{"compound": "H solute at the fcc Rh Σ5 (001) twist boundary", "system": "1.38 at/nm² of solute", "method": "RPBE", "remark": "the same calculation in r2SCAN missed its lab check", "energy change on moving the solute from its most stable bulk Rh site to the most stable segregation site (negative if bound) [eV]": -0.23}